Simulation summary

V5Mo [C2/m]
functional: DFT-HSE06
remark: doubtful: it relaxed to a cell whose proportions differ from the given one's by over 8%
ΔH_f: -0.07 eV per atom

AuPtVW [Pmmm]
functional: DFT-PBEsol
ΔH_f: -0.05 eV per atom

HfO6PtSr2 [C2/m]
functional: DFT-PBEsol
ΔH_f: -2.53 eV per atom

Br3Cs2FH2 [Fmm2]
functional: vdW-DF3-opt2
ΔH_f: -1.54 eV per atom

CrNTi2 [R-3m]
functional: DFT-HSE06
remark: doubtful
ΔH_f: -0.83 eV per atom

Mg2YBiO6 [R3]
functional: DFT-r2SCAN
ΔH_f: -2.49 eV per atom

ordered Ge0.625Si0.375 [R3m]
functional: DFT-PBEsol
ΔH_f: 0.02 eV per atom

BrCl4Cs2IS [I4mm]
functional: r2SCAN+D3(BJ)-ATM+SOC
ΔH_f: -1.22 eV per atom